Calculated properties

HSE gives In-site P near the Al<sub>2</sub>O<sub>3</sub>/InP(001) interface with indium-terminated InP (0.4 Å into the InP from interface 1, the upper cation-terminated (001) face of InP against Al2O3, at a site bonded to 3 O + 2 P) (remark: one site in one model; shallow levels aren't counted; includes a wider rearrangement of the stack; a charge may be bound only by the small cell) a stable charge state at the VBM of InP of 2 e and an equilibrium charge state with E<sub>F</sub> at the conduction band edge of InP of 0.00 e.